amorphous indium gallium zinc oxide with an atomic ratio of In:Ga:Zn = 3:1:2, O atom (bonded to 2 In, 1 Ga and 1 Zn; 3.33 Å from the defect) at interstitial H (charge +1; as a hydroxyl; nearest metals Zn at 2.4 Å, In at 2.5 Å, Zn at 2.7 Å, In at 2.8 Å and Ga at 2.8 Å) by r2SCAN (remark: such values missed their lab check; a learned potential made the glass; the sign means little, as η is near 1) -> ¹⁷O quadrupolar coupling constant C_Q -1.06 MHz, η<sub>Q</sub> 0.90
clean (001) face of ZrO<sub>2</sub> in the monoclinic phase, C atom (in C5H7O2; bonded to H and 2 C) of reacted acetylacetone (enol) (split into C5H7O2 (on Zr) and H (on O)), surface coverage 0.93 nm⁻² by PBEsol ΔSCF on r2SCAN+rVV10 geometries (remark: its lab check passed, but had no case like this; the surface is metastable, as it has a lower form; other products may be lower) -> C 1s core ionization energy (relative to the vacuum level of the surface with no adsorbate, calibrated using one experimental peak) 290.36 eV
HI adsorbate on the NiAl(110) slab with mixed Al–Ni termination and a pre-existing I adlayer of 7.5 atoms/nm², slab cell with a surface area of 0.94 nm² by RPBE//rev-vdW-DF2 (remark: the same calculation in rev-vdW-DF2 missed its lab check on clean surfaces; an adsorbed state may be short-lived; it binds differently on the clean surface) -> adsorption energy penalty vs. the clean surface (positive = weaker binding) -0.01 eV
amorphous indium gallium zinc oxide with an atomic ratio of In:Ga:Zn = 1:3:2, Zn atom (bonded to 4 O; 2.85 Å from the defect) at an O vacancy holding two H (charge +2; as one H on metal and a hydroxyl; the missing O was bonded to 1 Ga and 3 Zn; nearest metals Zn at 1.8 Å, Zn at 1.9 Å, Ga at 2.2 Å, Zn at 2.9 Å and Ga at 3.3 Å) by r2SCAN (remark: not checked against measurements; a learned potential made the glass; without the cell's charged background, about 0.2 eV higher per unit of positive charge; with the core hole its sign may differ) -> initial-state zinc 1s core-electron binding energy minus its mean value in the film without defects 0.59 eV, defect-induced initial-state shift in the Zn 1s binding energy of the same atom 0.62 eV